Simulation summary

| formula | space group | method | V/N [Å^3/atom] |
|---|---|---|---|
| Zr5IrIn4 | P4/mmm | PET-OMat-S (machine-learned potential) | 21.3 |
| AlB2P3 | P63mc | r²SCAN+D4 | 14.2 |